ordered Ba0.25Sr0.75ZrO3 [No. 6] / SevenNet-l3i5 (machine-learned potential) / ΔH_mix relative to SrZrO3 (Pnma) and BaZrO3 (Pnma): 8.849 meV per atom